Simulation summary

Within DFT-r2SCAN, ordered Sn0.0625Ge0.75Si0.1875 (P3m1) (+3% biaxial strain in the (0001) plane) is found to have a strain component in the direction normal to (0001) of -0.805 %. Within TM, InS2Ta (P-6m2) (-1.2% uniaxial strain along [0001]) is found to have an average DOS within approximately ±0.2 eV of the Fermi level of 0.315 states/eV per atom, an average Fermi velocity of 4.790 10⁵ m/s, a strain energy per atom of 1.454 meV/atom and an axial stress under uniaxial loading (tensile positive) of -1.831 GPa. Within DFT-PBEsol, Al3Co2Rh (Cmmm) is found to have an E_form of -0.76 eV/atom. BrCa2Sb (R-3m) was studied in DFT-r2SCAN, where its E_form equals -1.65 eV/atom. Within DFT-PBEsol, zinc(II) selenide (R3m) (+2% biaxial strain in the (0001) plane) is found to have a lowest zone-centre optic mode frequency (negative when imaginary) of 43.15 cm-1. Within DFT-PBEsol, B6NbTa2 (P6/mmm) is found to have an elastic stiffness coefficient c33 of 476.4 GPa, an elastic stiffness coefficient c44 of 238.8 GPa, a VRH Poisson's ratio of 0.217, a polycrystalline longitudinal sound velocity of 7.559 km/s, an aggregate shear-wave velocity V_S of 4.542 km/s and a θ_D from elastic constants of 717.8 K. GaAl2N2P (Cm) (+1.2% biaxial strain in the (100) plane) was studied in DFT-PBEsol, where its volume equals 13.6 Å3/atom. BaS2Sn (Pm) was studied in DFT-HSE06, where its E_form equals -1.38 eV/atom. Within r²SCAN+D3(BJ), CrIrS (Cmcm) is found to have a density ρ of 9.451 g cm⁻³, a mean NN distance of 2.375 Å, a length of lattice vector a of 3.660 Å, a b lattice parameter of 14.16 Å, a lattice parameter c of 3.745 Å and a mean S-site bond distance (CN = 4) of 2.412 Å. As5GaSb4 (Cm) was studied in DFT-PBEsol, where its lowest zone-centre optic mode frequency (negative when imaginary) equals 21.82 cm-1. Within PET-OMat-S (machine-learned potential), Ga2InSb2 (P-3m1) is found to have an E_form of -0.02 eV/atom. Within DFT-PBEsol, Ge4HfNi4Ti2Zr (Pm) is found to have an E_form of -0.77 eV/atom. AlAsGa4P4 (Imm2) (+1.6% biaxial strain in the (010) plane, other dimensions held) was studied in DFT-PBEsol, where its lowest zone-centre optic mode frequency (negative when imaginary) equals 67.50 cm-1. Within DFT-r2SCAN, As4PdSr3 (Immm) (remark: without LO-TO splitting) is found to have a highest phonon wavenumber at q = 0 (without LO–TO splitting) of 235 cm-1. LaPb3Pt (I4mm) was studied in DFT-PBEsol (remark: without LO-TO splitting), where its highest phonon wavenumber at q = 0 (without LO–TO splitting) equals 162 cm-1. Within HISS, Co2MnPt (P4/mmm) is found to have a net spin moment of 2.14 μB per atom. Within AM05, NbTaZr (I4mm) is found to have an average DOS within approximately ±0.2 eV of the Fermi level of 1.419 states/eV per atom and an average Fermi velocity of 3.508 10⁵ m/s. Ag2GeHgS2Te2 (Fmm2) was studied in DFT-r2SCAN, where its E_form equals -0.19 eV/atom. Within bond-order (force field), zinc telluride (P6422) (+2.4% biaxial strain in the (11-20) plane) (remark: doubtful: it relaxed to a cell whose proportions differ from the given one's by over 8%) is found to have a lowest zone-centre optic mode frequency (negative when imaginary) of 41.88 cm-1. AlCu2Sn3 (Fmm2) (-3.6% uniaxial strain along [010]) was studied in DFT-PBEsol, where its volume equals 18.6 Å3/atom. Within HSE12s+SOC, ordered In0.25Al0.75 (C2/m) is found to have a volume of 18.9 Å3/atom. Within SCAN, InPtZn (F-43m) is found to have an E_form of -0.55 eV/atom. Al2AsInP2 (P3m1) (+3% biaxial strain in the (10-10) plane) was studied in PET-MAD-S 1.6 (machine-learned potential), where its volume equals 23.9 Å3/atom. InY2Zn (Amm2) was studied in DFT-PBEsol (remark: without LO-TO splitting), where its highest phonon wavenumber at q = 0 (without LO–TO splitting) equals 184 cm-1. Within DFT-r2SCAN, ZrSn (P4/mmm) (remark: doubtful) is found to have an average Fermi velocity of 4.955 10⁵ m/s. Pb4S2SeTe (C2/m) was studied in DFT (LDA), where its volume equals 26.9 Å3/atom. Within evGW0@PBEsol, SrLa2Se2F4 (I4/mmm) (on the lattice of SrLa2S2F4) is found to have a computed minimum vertical band gap of 2.978 eV. Within DFT (LDA), AgPt2Ta (P4/mmm) is found to have an average DOS within approximately ±0.2 eV of the Fermi level of 0.637 states/eV per atom and an average Fermi velocity of 4.090 10⁵ m/s. Within DFT-r2SCAN, Br5Cs4Tl (I4) is found to have a lowest zone-centre optic mode frequency (negative when imaginary) of 27.19 cm-1, an average high-frequency dielectric constant of 2.714, a zero-frequency electronic refractive index (directional average) of 1.647 and a birefringence n_∥ − n_⊥ relative to the optic axis of -0.004. Within optB86b-vdW, rock-salt quicklime (+3% shear strain between [110] and [001]) is found to have a strain energy per atom of 2.915 meV/atom and a shear stress component of 2.257 GPa. Within r²SCAN+D3(BJ), ordered GaTe0.25S0.75 (P3m1) (-2.25% biaxial strain in the (0001) plane) (remark: without LO-TO splitting) is found to have a highest phonon wavenumber at q = 0 (without LO–TO splitting) of 356 cm-1. Cu2NiO4Sn (P2/m) was studied in DFT-PBEsol, where its net spin moment equals 0.25 μB per atom.